DFT results

| Formula | Case | Method | Remark | Result |
|---|---|---|---|---|
| Al0.875Ga0.125N/Al0.5625Ga0.4375N on AlN(0001) | - | HSE06+SOC | this method failed a lab check: barrier for holes | valence band offset of Al0.875Ga0.125N with respect to Al0.5625Ga0.4375N -0.301 eV |
| LaCd(100)/MnAl(001) stack | - | r2SCAN+rVV10 | - | work of separation W_sep 2.52 J/m²; smallest cross-interface atomic separation 2.78 angstrom; work function difference (LaCd minus MnAl) 0.07 eV |
| Au3Zn/6H-SiC(000-1) interface | - | r²SCAN | - | interfacial energy σ 1.61 J/m² |
| Ca4Al6O13(100) with an YNiBi(100) overlayer | - | r2SCAN+rVV10 with HSE06 band edges | - | valence band offset of YNiBi with respect to Ca4Al6O13 4.88 eV; conduction band offset of YNiBi with respect to Ca4Al6O13 -0.50 eV |
| Ti5Si3/Si(110) interface, with Sc segregated at the interface | - | r²SCAN | - | interfacial energy σ 0.07 J/m² |
| NbRh3(111)/MgPSe3(0001) stack | - | r2SCAN+rVV10 | - | smallest cross-interface atomic separation 2.24 angstrom; interface dipole Δ -0.23 eV |
| substitutional Al on the Ge site at the NiGe(212)/Ge(001) interface | areal density 1.55 × 10¹⁴ cm⁻² | r²SCAN | the contact is strongly strained; an idealized interface; this method failed its lab check | ΔE_seg (bulk Ge → interface) -0.93 eV; interfacial segregation energy relative to bulk NiGe -0.19 eV; site energy inside NiGe with respect to that inside Ge -0.74 eV |
| Si0.9375Ge0.03125Sn0.03125/Si0.75Ge0.25 on Ge(001) | - | HSE06+SOC | - | conduction band offset of Si0.75Ge0.25 with respect to Si0.9375Ge0.03125Sn0.03125 0.096 eV; valence band offset of Si0.9375Ge0.03125Sn0.03125 with respect to Si0.75Ge0.25 -0.070 eV; calculated energy gap of Si0.9375Ge0.03125Sn0.03125 0.511 eV; calculated energy gap of Si0.75Ge0.25 0.537 eV |
| R-3m GeSb2Te4(0001) on P63mc InN(0001)A | - | r2SCAN+rVV10 with HSE06 band edges | - | valence band offset of GeSb2Te4 with respect to InN 1.54 eV |
| GdSi/Si(110) interface, with Ti segregated at the interface | - | r²SCAN | - | interfacial energy σ 0.61 J/m² |
| Mg3Al on top of a-Al2O3 | - | r²SCAN | a learned potential made the glass | electrode work function (WF) after interface cleavage 3.500 eV |
| CdTe(110)/GdVO4(100) stack | - | r2SCAN+rVV10 | - | work of separation W_sep 0.54 J/m²; smallest cross-interface atomic separation 2.37 angstrom; interface dipole Δ 0.16 eV |
| PtSe2(0001)/AgGaTe2(101) stack | - | r2SCAN+rVV10 | - | smallest cross-interface atomic separation 2.83 angstrom; interface dipole Δ 0.07 eV |
| Ag3In/3C-SiC(100) interface | - | r2SCAN with HSE06 band edges | this method failed its lab check | φBn 0.36 eV; φBp 1.87 eV |
| I-42m V3S(110) on P63/mmc Ru(0001) | - | r2SCAN+rVV10 | - | work of separation W_sep 4.10 J/m²; smallest cross-interface atomic separation 2.43 angstrom; work function difference (V3S minus Ru) -1.64 eV |
| AgGaTe2(110)/ZrSiO4(110) stack | - | r2SCAN+rVV10 | - | work of separation W_sep 0.40 J/m²; smallest cross-interface atomic separation 1.99 angstrom; interface dipole Δ 0.11 eV |
| Zr(0001) on C-ended Ti3AlC(001) (antiperovskite structure) | - | r2SCAN+rVV10 | - | work of separation W_sep 3.68 J/m²; work of adhesion (capped at twice the metal surface energy) 3.68 J/m²; angle of contact 27 degrees; interfacial spacing d 2.28 angstrom |
| Bi2Sn2O7(110) with a BaNb2O6(010) overlayer | - | r2SCAN+rVV10 with HSE06 band edges | - | valence band offset of BaNb2O6 with respect to Bi2Sn2O7 -1.01 eV |
| crystalline Mo3TaN4 on top of a-ZrO2, interfacial oxygen 7 nm⁻² | - | r²SCAN | a learned potential made the glass; this method failed its lab check | effective workfunction Φ_eff 5.133 eV |
| Al0.4375Ga0.5625Sb/AlSb on AlSb(001) | - | HSE06+SOC | - | conduction band offset of AlSb with respect to Al0.4375Ga0.5625Sb 0.173 eV; valence band offset of Al0.4375Ga0.5625Sb with respect to AlSb 0.291 eV; calculated energy gap of Al0.4375Ga0.5625Sb 1.079 eV; calculated energy gap of AlSb 1.543 eV |
| monolayer GeSe on AuAl2(111) | - | r2SCAN+rVV10 | the sheet didn't stay whole | unrelaxed work of separation W_sep 1.192 J/m²; height of the monolayer above the substrate surface 2.423 angstrom; WF of the contact 4.458 eV; vacuum-level shift ΔE_vac upon sheet adsorption -0.008 eV |
| ScNi2(111)/CuTe(001) stack | - | r2SCAN+rVV10 | - | work of separation W_sep 1.88 J/m²; smallest cross-interface atomic separation 2.42 angstrom; work function difference (ScNi2 minus CuTe) -2.03 eV |
| Ge2Sb2Te5(0001) with a Ca2PI(0001) overlayer | - | r2SCAN+rVV10 with HSE06 band edges | - | valence band offset of Ca2PI with respect to Ge2Sb2Te5 -0.81 eV; conduction band offset of Ca2PI with respect to Ge2Sb2Te5 1.18 eV |
| substitutional Ge on the Si site at the Er3Si5(0001)/Si(111) interface | areal density 1.3 × 10¹⁴ cm⁻² | r²SCAN | an idealized interface; this method failed its lab check | solute energy relative to the main interface site (substituted for Si, second atomic layer on the Er3Si5 side) 0.02 eV; E(Si site, bulk Er3Si5) − E(main interface site) 0.01 eV |
| P63/mcm Sc5Si3(10-10) on Pa-3 MgTe2(110) | - | r2SCAN+rVV10 with HSE06 band edges | this method failed a lab check: a barrier's change between two metals on one substrate | φBn 0.50 eV; φBp 1.24 eV |
| TiSi2(010) [Fddd]/LiPb(10-11) stack | - | r2SCAN+rVV10 | - | work of separation W_sep 1.40 J/m²; smallest cross-interface atomic separation 2.74 angstrom; work function difference (TiSi2 minus LiPb) 0.56 eV |
| junction between β-Al0.5In0.5GaO3 and β-Al0.5In0.25Ga1.25O3, coherently strained to (010)-oriented β-Al0.25In0.25Ga1.5O3 | - | a dielectric-dependent hybrid+SOC | - | conduction band offset of β-Al0.5In0.25Ga1.25O3 with respect to β-Al0.5In0.5GaO3 0.296 eV; calculated energy gap of β-Al0.5In0.5GaO3 4.694 eV; calculated energy gap of β-Al0.5In0.25Ga1.25O3 5.107 eV |
| junction between InAsSb (81.25% Sb) and InGaSb (93.75% In), coherently strained to (001)-oriented In0.8125Al0.1875Sb | - | HSE06+SOC | a layer has next to no gap | conduction band offset of In0.9375Ga0.0625Sb with respect to InAs0.1875Sb0.8125 0.198 eV; valence band offset of InAs0.1875Sb0.8125 with respect to In0.9375Ga0.0625Sb -0.086 eV; calculated energy gap of InAs0.1875Sb0.8125 -0.038 eV; calculated energy gap of In0.9375Ga0.0625Sb 0.074 eV |
| PdCoO2(01-12)/TiRe(110) stack | - | r2SCAN+rVV10 | - | work of separation W_sep 3.81 J/m²; smallest cross-interface atomic separation 1.98 angstrom; work function difference (PdCoO2 minus TiRe) 0.21 eV |
| junction between AlAsSb (50% Sb) and AlAsSb (25% Sb), coherently strained to (110)-oriented InP | - | HSE06+SOC | - | conduction band offset of AlAs0.75Sb0.25 with respect to AlAs0.5Sb0.5 -0.060 eV; valence band offset of AlAs0.5Sb0.5 with respect to AlAs0.75Sb0.25 0.138 eV; calculated energy gap of AlAs0.5Sb0.5 1.520 eV; calculated energy gap of AlAs0.75Sb0.25 1.599 eV |
| Im-3m Mo(110) on F-43m CdSe(110) | - | r2SCAN+rVV10 with HSE06 band edges | this method failed a lab check: a barrier's change between two metals on one substrate | φBn -0.37 eV; φBp 1.76 eV |
| Ta2Se3(10-1)/SrCaSi(100) stack | - | r2SCAN+rVV10 | this method failed a lab check: work of separation | work of separation W_sep 0.78 J/m² |